## AgZn2F5 [C2/m]
DFT (r2SCAN) results
ρ: 5.23 g/cc
energy above the convex hull of competing phases: 58 meV/atom
crystal binding energy relative to isolated atoms: 3.46 eV atom⁻¹